{"compound": "surface reaction CH3NC(CH3)NCH2_ads → CH3NC(CH3)NCH_ads + H_ads on RuAl(110), Al/Ru termination", "method": "RPBE//rev-vdW-DF2", "activation barrier from the adsorbed reactant [eV]": 0.08, "energy of the transition state relative to the gas-phase reactant [eV]": -1.47}
{"compound": "bare α-Al2O3(1-102)", "system": "etch step Cl2(g) → Cl (on 1 Al) + Cl (on 1 O) (Cl2 breaking its Cl-Cl bond), 1.22 nm² cell", "method": "HSE06-D3(BJ)//r2SCAN+rVV10", "remark": "not checked against measurements", "adsorption energy before reaction (negative if bound) [eV]": -0.69, "reaction energy (from the separated reactants to the product) [eV]": -0.56}
{"compound": "Al3Sc", "space_group": "No. 221", "system": "Re incorporated on the Sc sublattice, rich limits set by the pure elements or spontaneous vacancies, ignoring other compounds", "method": "RPBE on r2SCAN geometries", "remark": "not checked against measurements", "solution energy (Al-rich, Re from bulk Re) [eV]": 0.67, "solution energy (Sc-rich, Re from bulk Re) [eV]": 2.42}
{"compound": "SiH3CH3 adsorbed on Si-terminated C54-TiSi2(111) precovered with 15.4 F per nm²", "system": "1.36 nm² cell", "method": "rev-vdW-DF2", "remark": "the surface itself rearranges; the layer rearranges into a lower form than its reference; the layer has a lower arrangement that the search missed; may include a further rebuilding of the surface", "net Bader charge on the adsorbate [e]": 0.03, "work function change on adsorption [eV]": -0.02, "highest harmonic wavenumber of the adsorbate [cm-1]": 3040}
{"compound": "amorphous Ga-Zn mixed oxide with a molar Ga-to-Zn ratio of 1:1", "system": "Zn atom (bonded to 4 O; 3.89 Å from the defect) at interstitial H (charge -1; as a hydroxyl; nearest metals Ga at 2.3 Å, Zn at 2.4 Å, Zn at 2.6 Å, Zn at 2.7 Å and Zn at 2.9 Å)", "method": "HSE06 on r2SCAN geometries", "remark": "such values missed their lab check; a learned potential made the glass; metals trap two of the electrons", "quadrupole coupling C_Q of ⁶⁷Zn [MHz]": 24.4}
{"compound": "protolytic ligand substitution of GaF3(g) with CH3C(O)OH(g) that produces Ga(CH3C(O)O)F2(g) and releases HF(g)", "method": "transition-state theory with Eckart tunneling on PBE0-D3(BJ)//ωB97X-D3(BJ)", "remark": "the same calculation in ωB97M-V missed its lab check on rates; in ωB97M-V at 300 °C it's limited by collisions, so only an upper bound; overstated, as the saddle lies below the reactants", "log10 of the rate constant in cm³ molecule⁻¹ s⁻¹ (100 °C, high-pressure limit)": -9.5, "log10 of the rate constant in cm³ molecule⁻¹ s⁻¹ (200 °C, high-pressure limit)": -9.4, "log10 of the rate constant in cm³ molecule⁻¹ s⁻¹ (300 °C, high-pressure limit)": -9.4, "log10 of the rate constant in cm³ molecule⁻¹ s⁻¹ (400 °C, high-pressure limit)": -9.5}
{"compound": "HBr/a-InGaZnO4 (coverage 7.7 nm⁻², clean starting surface)", "system": "removal of one surface atom as InBr3(g), 1.16 nm² cell", "method": "r2SCAN+rVV10", "remark": "not checked against measurements; a rebuilt layer, which a real surface needn't reach; an upper bound; one patch of a glass that a learned potential made", "removal energy (at the easiest site found, with any ligands taken from the surface) [eV]": 2.67}
{"compound": "adsorbed Sn monomer on Si(100)-(2×1) with one H at each end of every surface dimer", "method": "HSE06//r2SCAN+rVV10", "remark": "the same calculation in r2SCAN+rVV10 missed its lab check on barriers; assumes that the spin changes freely along the path", "hopping diffusion barrier in the easiest direction [eV]": 1.592}
{"compound": "amorphous Ga2O3", "system": "Ga atom (bonded to 5 O; to 6 O without the defect; 3.84 Å from the defect) at an O vacancy (charge +2; the missing O was bonded to 4 Ga; nearest metals Ga at 2.1 Å, Ga at 2.1 Å, Ga at 2.3 Å, Ga at 2.4 Å and Ga at 3.1 Å)", "method": "HSE06 on r2SCAN geometries", "remark": "such values missed their lab check; a learned potential made the glass", "quadrupole coupling C_Q of ⁷¹Ga [MHz]": -14.6}
{"compound": "initially bare rutile SnO2(110), after adsorbing 4.7 HBr per nm²", "system": "1.29 nm² cell", "method": "r2SCAN+rVV10", "remark": "from a provisional projection; sensitive to the slab's thickness", "mean Br-Sn ICOHP (added Br bonded to 1 Sn) [eV]": -4.30, "mean Br-Sn bond order ICOBI (added Br bonded to 1 Sn)": 0.64}
{"compound": "hydroxylated monoclinic HfO2 (-111) facet with 2.3 terminal OH and 2.3 μ-OH groups per nm²", "system": "C atom (bonded to 3 H and N; one of 4 alike) of intact adsorbed Mo(NtBu)2(NMe2)2, coverage 0.57 per nm²", "method": "HSE06 ΔSCF on r2SCAN+rVV10 geometries", "remark": "not checked against measurements", "core-level C 1s binding-energy shift (relative to C bonded to 3 H and N in gaseous Mo(NtBu)2(NMe2)2) [eV]": -0.87}
{"compound": "wurtzite AlN", "system": "complex of Mg incorporated on the Al sublattice and Mg incorporated on the Al sublattice, charge 0, spin 1, about Cs symmetry, nucleus: Al with 4 N at 1.87 to 1.91 Å, 2.93 Å from the atom with the most spin", "method": "r2SCAN on HSE06 geometries", "remark": "the isotropic part lacks core polarization", "isotropic ²⁷Al hyperfine coupling a [MHz]": -9.19, "axial ²⁷Al hyperfine coupling b (A∥ = a + 2b) [MHz]": 0.42}
{"compound": "clean (100) facet of TiN", "system": "ordered monolayer of the sulfonic acid C8H18O3S (R-SO3H → RSO3* + ½ H2, R = octyl), 3.2 molecules per nm², 2 per cell", "method": "rev-vdW-DF2", "remark": "this kind of calculation missed its lab check", "monolayer thickness (from the uncoated surface's top atom to the molecules', not counting H) [Å]": 8.6}
{"compound": "monoclinic HfO2(010) sandwiched between W(110) electrodes with 5.6 additional O atoms/nm²", "system": "Hf atom (bonded to 8 O at 2.01 to 2.36 Å; bonded to the added O; 3.1 Å into the monoclinic HfO2(010) from the electrode's outer plane) at interstitial O (1.3 Å outside the electrode's outer plane) in a stack", "method": "LAK ΔSCF on r2SCAN geometries", "remark": "atoms' shifts narrowly missed their lab check; one small model of the interface; a final state screened by an electron from the metal, up to 1 eV under the poorly screened one; the oxide's binding energies are probably too high", "difference of the Hf 4f binding energy from that of gaseous HfF4 (the solid's counted from the Fermi level, and the gas's from the vacuum level) [eV]": -8.22}
{"compound": "MgCp2 adsorbed on bare θ-TaN(0001), ending in Ta", "system": "coverage 1.12 per nm², intact", "method": "vdW-DF2", "remark": "partly dissociated, with a bond stretched by over 18%; the surface is metastable, as it has a lower form; at best metastable, as a reacted form is lower in r2SCAN+rVV10", "shortest bond from adsorbate C to surface Ta [Å]": 2.15}
{"compound": "H2F3⁻-induced Si–O bond scission in Si(CH3)2(OH)–OSiH3 (low-k OSG cluster model) in aqueous solution", "system": "3 further explicit waters, etchant at 1 mol/L, associative path", "method": "r2SCAN-D4/SMD//B3LYP-D4", "remark": "this method missed its lab check; the change with temperature is unreliable", "log10 of the Eyring rate per bond in s⁻¹ (80 °C, 1 mol/L of etchant)": 1.0}
{"compound": "amorphous SiO2 with 4.1 OH per nm²", "system": "etch step (*O)2Si(OH)2 + HF(g) + NH3(g) → (*O)SiF(OH)2 + *OH + NH3(g) (HF breaking the Si-O back bond, with NH3 as the proton's relay), at a site where one Si atom starts bonded to O at 1.60, O at 1.63, O at 1.64, O at 1.64 Å, 1.45 nm² cell", "method": "r2SCAN+rVV10", "remark": "one patch of a glass that a learned potential made; one site of one small amorphous model; the saddle covers only a later part of the step; the surface is metastable, as it has a lower form", "zero-point correction to the activation barrier (from the adsorbed state) [eV]": 0.00, "zero-point correction to the transition-state energy (relative to the separated reactants) [eV]": 0.16}
{"compound": "InP", "space_group": "No. 216", "system": "Bi substituting for P at the In core of a 30° Shockley partial, Burgers vector 1/6⟨112⟩, line along ⟨110⟩, glide plane (111), core structure: glide set, with its core atoms paired along the line, one defect per 16.7 Å of line", "method": "dielectric-dependent r2SCAN hybrid on r2SCAN geometries", "remark": "the same calculation in r2SCAN missed its lab check in Si", "binding energy to the dislocation (positive if they attract, charge 0) [eV]": 0.43}
{"compound": "anatase TiO2 with 4 Ti replaced by V and 1 Ti vacancy per 12 f.u.", "system": "lowest arrangement found, stress-free", "method": "PBEsol", "remark": "the same calculation in r2SCAN+rVV10 missed its lab check; these methods wrongly put other TiO2 phases below rutile", "energy relative to the rutile phase [meV per formula unit]": -49.1}
{"compound": "adsorbate-free Ge(100) with buckled Ge-Ge dimers in a p(2×2) arrangement", "system": "C atom (bonded to 3 H and C; one of 2 alike) of intact adsorbed AlMe2(OiPr), coverage 0.78 per nm²", "method": "r2SCAN on r2SCAN+rVV10 geometries", "Bader charge of C (ground state) [e]": 0.07, "Bader charge of C (with the core hole, counting its charge) [e]": -1.09, "adsorbate's gain of Bader electrons with the core hole (which overstates the charge transfer)": 0.13, "range of the initial-state C 1s shifts over the like atoms (highest less lowest) [eV]": 0.13}
{"compound": "heterobilayer of SnSSe over ZrS2, stacked AbC CaB, with atomic planes Se, Sn, S from the bottom up in the upper layer", "system": "sites lettered from the bottom, anions in capitals, strained to a common lattice", "method": "r2SCAN+rVV10", "remark": "not checked against measurements", "energy relative to AbC AbC stacking [meV per unit cell]": 70.90, "interlayer spacing between the facing atomic planes [Å]": 3.684, "electrostatic potential step (vacuum above minus below) [mV]": -188.7}
{"compound": "single V adatom on the Al(111) surface", "method": "PBEsol", "remark": "the same calculation in r2SCAN+rVV10 missed its lab check on barriers", "hopping diffusion barrier in the easiest direction [eV]": 0.110}
{"compound": "H12Si108 model of a-Si:H with 10% H", "system": "reaction Si-Si + HCl → Si-Cl + H-Si of one molecule with one Si-Si bond, lowest found in a search over such bonds", "method": "PBE0-D3(BJ) on r2SCAN+rVV10 geometries", "remark": "the same calculation in r2SCAN+rVV10 missed its lab check on reaction energies; a learned potential made the glass; some cells of the glass have a lower form", "reaction energy (from the free gas and the empty glass, negative if favourable) [eV]": -1.94}
{"compound": "NbP", "space_group": "No. 109", "system": "freestanding 0.67-nm-thick (100)-oriented thin film, 4 atomic layers, with 2.6 H atoms/nm² adsorbed in an ordered layer on the top face, 300 K, current along [010]", "method": "r2SCAN", "remark": "not checked against measurements", "ballistic conductance per width (Fermi level shifted by -0.2 eV) [G₀/nm]": 3.21, "ballistic conductance per width (Fermi level shifted by -0.1 eV) [G₀/nm]": 3.16, "ballistic conductance per width (Fermi level shifted by +0.1 eV) [G₀/nm]": 3.48, "ballistic conductance per width (Fermi level shifted by +0.2 eV) [G₀/nm]": 2.48}
{"compound": "amorphous In-Ga-Zn-O (In:Ga:Zn = 1:3:6)", "system": "Zn atom (bonded to 3 O; 3.34 Å from the defect) at an O vacancy with one H 2.9 Å away (charge -1; as H on metal; the missing O was bonded to 1 Ga and 2 Zn; the metals nearest to the vacant site are Ga at 1.5 Å, Zn at 1.7 Å, Zn at 1.8 Å, Zn at 2.7 Å and Ga at 3.3 Å)", "method": "r2SCAN", "remark": "not checked against measurements; a learned potential made the glass; metals trap two of the electrons, and in HSE06 such forms are almost never as stable as charge +1; without the cell's charged background, about 0.2 eV higher per unit of positive charge; with the core hole its sign may differ", "initial-state Zn 1s binding-energy shift (relative to its element's mean in the defect-free film) [eV]": 0.60, "initial-state Zn 1s binding-energy shift (relative to the same atom without the defect) [eV]": -0.06}
{"compound": "Si(OEt)4 adsorbed on fluorinated bixbyite In2O3(111), with 3.4 bridging F per nm²", "system": "coverage 0.56 per nm², intact", "method": "rev-vdW-DF2//r2SCAN+rVV10", "remark": "not checked against measurements; a bond of the surface opens", "adsorption energy (negative if bound) [eV]": -1.65}
{"compound": "surface step CCHCC* → CHCC* + C* over Al/Cu-terminated θ-CuAl2(101)", "method": "harmonic transition-state theory on RPBE//rev-vdW-DF2", "remark": "the surface itself rearranges", "log10 of the forward rate constant in s⁻¹ (200 °C)": 3.3, "log10 of the forward rate constant in s⁻¹ (300 °C)": 5.1, "log10 of the forward rate constant in s⁻¹ (400 °C)": 6.4, "log10 of the backward rate constant in s⁻¹ (300 °C, per site at unit coverages)": 3.1}
{"compound": "amorphous In-Ga mixed oxide with a molar In-to-Ga ratio of 1:1", "system": "O atom (bonded to 5 In; 3.00 Å from the defect) at an O vacancy (charge +2; the missing O was bonded to 4 In; nearest metals In at 2.1 Å, In at 2.2 Å, In at 2.2 Å, In at 2.2 Å and Ga at 3.4 Å)", "method": "r2SCAN", "remark": "not checked against measurements; a learned potential made the glass; without the cell's charged background, about 0.2 eV higher per unit of positive charge; with the core hole its sign may differ", "initial-state O 1s binding-energy shift (relative to its element's mean in the defect-free film) [eV]": 0.26, "initial-state O 1s binding-energy shift (relative to the same atom without the defect) [eV]": 0.06}
{"compound": "one Sc solute atom at a substitutional site 2.0 Å under the FM Ni(111) surface", "method": "rev-vdW-DF2", "remark": "this method missed its lab check on pure metals", "substitution energy (Sc taken from solid Sc, Ni returned to ferromagnetic solid Ni) [eV]": -1.31, "segregation energy (from the like site 4.0 Å deep, negative if this site is favored) [eV]": -0.28}
{"compound": "ordered Mg0.5Zn0.5Se", "space_group": "No. 115", "system": "Sn incorporated on the Mg sublattice, an ordered alloy", "method": "DD-RSH-CAM", "emission width at 300 K (hole capture at charge +1) [eV]": 0.45}
{"compound": "amorphous In-Ga mixed oxide with a molar In-to-Ga ratio of 1:5", "system": "O atom (bonded to 3 Ga; 2.58 Å from the defect) at an O vacancy holding one H (charge -1; as H on metal; the missing O was bonded to 1 In and 2 Ga; nearest metals Ga at 1.3 Å, Ga at 1.8 Å, In at 2.4 Å, Ga at 3.1 Å and Ga at 3.6 Å)", "method": "HSE06 on r2SCAN geometries", "remark": "such values missed their lab check; a learned potential made the glass; the structure isn't a minimum in HSE06; it may ionize in a larger cell; metals trap two of the electrons, and in HSE06 such forms are almost never as stable as charge +1", "quadrupole coupling C_Q of ¹⁷O [MHz]": 4.75}
{"compound": "Cu(111) + 18.2 Br/nm² (adsorbed on the bare surface)", "system": "reaction HBr(g) → Br(surface) + 1/2 H2(g), 0.66 nm² cell", "method": "r2SCAN+rVV10", "remark": "this method missed its lab check; a lower structure may exist; a rebuilt layer, which a real surface needn't reach", "mean reaction energy (from zero up to this coverage) [eV]": -0.68}